Simulation summary

crystal  case  theory  remark  quadrupole coupling C_Q of ¹¹⁵In [MHz]  field-gradient asymmetry η
amorphous indium zinc oxide with an atomic In:Zn ratio of 5:1  In atom (with a share of the trapped electrons; neighbours O at 2.04, 2.13, 2.16 and 2.38 Å; nearest metal In at 2.83 Å; 2.45 Å from the defect) at interstitial H (charge -1; as a hydroxyl; nearest metals In at 2.4 Å, Zn at 2.5 Å, In at 2.7 Å, In at 2.9 Å and In at 2.9 Å)  r2SCAN  such values missed their lab check, which had only other elements; a learned potential made the glass; it may ionize in a larger cell; metals trap two of the electrons, and in HSE06 such forms are almost never as stable as charge +1; the sign means little, as η is near 1  185  0.82